{"compound": "Nb3 Ru3 V2", "space_group": "Amm2", "method": "DFT-PBEsol", "mean atomic volume [Å^3/atom]": 14.8}
{"compound": "MoSnS4", "space_group": "Pmmn", "method": "r2SCAN+rVV10", "mean atomic volume [Å^3/atom]": 20.7}
{"compound": "NiRhF6", "space_group": "P312", "method": "MACE-MPA-0 (machine-learned potential)", "mean atomic volume [Å^3/atom]": 12.0}
{"compound": "As2 Ga1 In5 Sb4", "space_group": "C2", "method": "DFT-PBEsol", "mean atomic volume [Å^3/atom]": 31.3}
{"compound": "Si1 Sn11", "space_group": "C2", "method": "hybrid DFT (HSE06)", "mean atomic volume [Å^3/atom]": 29.6}
{"compound": "In2 Sc2 Se3 Te1", "space_group": "R3m", "method": "DFT-PBEsol", "mean atomic volume [Å^3/atom]": 25.6}
{"compound": "epsilon-W2C", "method": "DFT-PBEsol", "mean atomic volume [Å^3/atom]": 12.3}
{"compound": "SrMgZnSb2O8", "space_group": "P3", "method": "hybrid DFT (HSE06)", "mean atomic volume [Å^3/atom]": 17.4}